Formula; Symmetry; Case; Theory; Theoretical band gap [eV]
ZnGa4P4S; R3m; +1.5% biaxial strain in the (11-20) plane, other dimensions held; DFT-r2SCAN; 1.76
Mg4ZnO5; I4/mmm; +2.4% biaxial strain in the (001) plane, other dimensions held; DFT-HSE06; 4.42
CsKNa2Te2; P4mm, #99; +1.2% biaxial strain in the (110) plane; DFT-PBEsol; 1.82
Y3LuO8; Cm; -; DFT-r2SCAN; 4.41